First-principles data

Formula; Symmetry; Case; Functional; Result
SnGe6Si; R3m, #160; +2% (11-20) biaxial strain; DFT-PBEsol; "N(E) within ~0.2 eV of EF 0.045 states/eV per atom; energy relative to the unstrained structure 7.885 meV per atom; mean in-plane normal stress in the tension-positive convention 2.662 GPa"
Nd2Zn3Tl3; Pmmm, #47; +1.6% (010) biaxial strain; DFT-PBE; "N(E) within ~0.2 eV of EF 1.316 states/eV per atom; spin polarisation near the Fermi level 38.84 %; largest single-site spin moment (m_max) 3.182 μ_B; energy relative to the unstrained structure 1.870 meV per atom; mean in-plane normal stress in the tension-positive convention 0.607 GPa"
ZrNbN2; P-6m2, #187; -3% (0001) biaxial strain; DFT (LDA); "N(E) within ~0.2 eV of EF 0.299 states/eV per atom; ⟨vF⟩ 4.692 10⁵ m/s; energy relative to the unstrained structure 44.20 meV per atom; mean in-plane normal stress in the tension-positive convention -22.45 GPa"
MoVS4; -; atomically thin sheet, uniaxial ΔL/L0 = -0.8% along the in-plane direction orthogonal to a shortest lattice vector; PW91; N(E) within ~0.2 eV of EF 0.527 states/eV per atom